Within HSE, trigonal Zn₇HgSe₇Te (space group P3m1, #156) (uniaxial strain ∥ [0001]: +2%) is found to have a theoretical band gap of 0.9 eV.

rhombohedral Pb₄SnSe₂Te₃ (space group R3m, #160) (P = 2 GPa) was studied in HSE, where its volume equals 31 Å³/atom.